Calculated properties

When orthorhombic BePdI4 in Ibam is calculated with G0W0@r²SCAN (with r²SCAN's spin-orbit coupling added), the calculated minimum direct band gap (G0W0+SOC) is 2.92 eV and the calculated offset of the smallest direct gap above the band gap in G0W0 with SOC is 0.19 eV.

When monoclinic InBrF2 in Cc is calculated with G0W0@r²SCAN (with r²SCAN's spin-orbit coupling added), the calculated minimum direct band gap (G0W0+SOC) is 4.19 eV and the calculated offset of the smallest direct gap above the band gap in G0W0 with SOC is 0.00 eV.

We ran G0W0@r²SCAN (with r²SCAN's spin-orbit coupling added) on trigonal Mg3W4Se8Br6 in P312 and found that its calculated minimum direct band gap (G0W0+SOC) is 1.85 eV and its calculated offset of the smallest direct gap above the band gap in G0W0 with SOC is 0.00 eV.

When orthorhombic AsON in I2_12_12_1 is calculated with G0W0@r²SCAN (with r²SCAN's spin-orbit coupling added), the calculated minimum direct band gap (G0W0+SOC) is 5.45 eV and the calculated offset of the smallest direct gap above the band gap in G0W0 with SOC is 0.88 eV.

When orthorhombic Sr2CaSn2O7 in Cmc2_1 is calculated with G0W0@r²SCAN (with r²SCAN's spin-orbit coupling added), the calculated minimum direct band gap (G0W0+SOC) is 5.25 eV and the calculated offset of the smallest direct gap above the band gap in G0W0 with SOC is 0.25 eV.

When rhombohedral Na8SnO6 in R-3 is calculated with G0W0@r²SCAN (with r²SCAN's spin-orbit coupling added), the calculated minimum direct band gap (G0W0+SOC) is 4.59 eV and the calculated offset of the smallest direct gap above the band gap in G0W0 with SOC is 0.12 eV.

When Ga2Sb4O9 in P-421c is calculated with G0W0@r²SCAN (with r²SCAN's spin-orbit coupling added), the calculated minimum direct band gap (G0W0+SOC) is 2.84 eV and the calculated offset of the smallest direct gap above the band gap in G0W0 with SOC is 0.00 eV.

We ran G0W0@r²SCAN (with r²SCAN's spin-orbit coupling added) on tetragonal LiZnGaAs2 in P-4m2 and found that its calculated minimum direct band gap (G0W0+SOC) is 1.07 eV and its calculated offset of the smallest direct gap above the band gap in G0W0 with SOC is 0.00 eV.

When tetragonal ordered Na0.5Li0.5ZnAs in I-42d is calculated with G0W0@r²SCAN (with r²SCAN's spin-orbit coupling added), the calculated minimum direct band gap (G0W0+SOC) is 1.04 eV and the calculated offset of the smallest direct gap above the band gap in G0W0 with SOC is 0.00 eV.

We ran G0W0@r²SCAN (with r²SCAN's spin-orbit coupling added) on Be3B7N7Te3 in P1 and found that its calculated minimum direct band gap (G0W0+SOC) is 2.30 eV and its calculated offset of the smallest direct gap above the band gap in G0W0 with SOC is 0.00 eV.

We ran G0W0@r²SCAN (with r²SCAN's spin-orbit coupling added) on triclinic ordered Hf0.25Ti0.75O2 in P-1 and found that its calculated minimum direct band gap (G0W0+SOC) is 4.10 eV and its calculated offset of the smallest direct gap above the band gap in G0W0 with SOC is 0.05 eV.

We ran G0W0@r²SCAN (with r²SCAN's spin-orbit coupling added) on monoclinic BiSbO2S in P2_1/m and found that its calculated minimum direct band gap (G0W0+SOC) is 2.51 eV and its calculated offset of the smallest direct gap above the band gap in G0W0 with SOC is 0.32 eV.

We ran G0W0@r²SCAN on orthorhombic Be13C5N2 in Pnma and found that its calculated minimum direct band gap (G0W0+SOC) is 2.67 eV and its calculated offset of the smallest direct gap above the band gap in G0W0 with SOC is 0.00 eV.

When tetragonal Be2SiC2 in P-4m2 is calculated with G0W0@r²SCAN, the calculated minimum direct band gap (G0W0+SOC) is 2.04 eV and the calculated offset of the smallest direct gap above the band gap in G0W0 with SOC is 0.24 eV.

We ran G0W0@r²SCAN (with r²SCAN's spin-orbit coupling added) on KSi3As3 in Pbam and found that its calculated minimum direct band gap (G0W0+SOC) is 2.43 eV and its calculated offset of the smallest direct gap above the band gap in G0W0 with SOC is 0.04 eV.

We ran G0W0@r²SCAN (with r²SCAN's spin-orbit coupling added) on monoclinic Ga2O3 and found that its calculated minimum direct band gap (G0W0+SOC) is 4.94 eV and its calculated offset of the smallest direct gap above the band gap in G0W0 with SOC is 0.09 eV.

We ran G0W0@r²SCAN (with r²SCAN's spin-orbit coupling added) on monoclinic In2(O2)F4 in C2/m and found that its calculated minimum direct band gap (G0W0+SOC) is 5.12 eV and its calculated offset of the smallest direct gap above the band gap in G0W0 with SOC is 0.27 eV.

We ran G0W0@r²SCAN (with r²SCAN's spin-orbit coupling added) on tetragonal ordered In0.25Ga0.5Al0.25As in I-42m and found that its calculated minimum direct band gap (G0W0+SOC) is 1.44 eV and its calculated offset of the smallest direct gap above the band gap in G0W0 with SOC is 0.00 eV.

When rhombohedral Ca3GeSe2S2 in R-3m is calculated with G0W0@r²SCAN (with r²SCAN's spin-orbit coupling added), the calculated minimum direct band gap (G0W0+SOC) is 2.81 eV and the calculated offset of the smallest direct gap above the band gap in G0W0 with SOC is 0.14 eV.

When La4Pd2ThTe8 in I-4 is calculated with G0W0@r²SCAN (with r²SCAN's spin-orbit coupling added), the calculated minimum direct band gap (G0W0+SOC) is 1.50 eV and the calculated offset of the smallest direct gap above the band gap in G0W0 with SOC is 0.03 eV.